First-principles data

[r2SCAN] La2RuPt3P4 (P-4m2, No. 115): D(E) averaged from about 0.4 eV below to about 0.4 eV above EF = 0.430 states/eV per atom
[vdW-DF2] LaAuO (R-3m, No. 166), (11-20) facet, 10.1 Å thick film: CBM depth below vacuum = 2.9 eV
[PBEsol] Mn4AgAu3Cu4Al4 (P-43m, No. 215) (remark: doubtful): D(E) averaged from about 0.4 eV below to about 0.4 eV above EF = 0.349 states/eV per atom, near-EF spin polarization = -19.62 %
[r²SCAN+rVV10] Ir2Si (Pnma), Au substituting for Si, 1 in 8: D(E) averaged from about 0.4 eV below to about 0.4 eV above EF = 0.505 states/eV per atom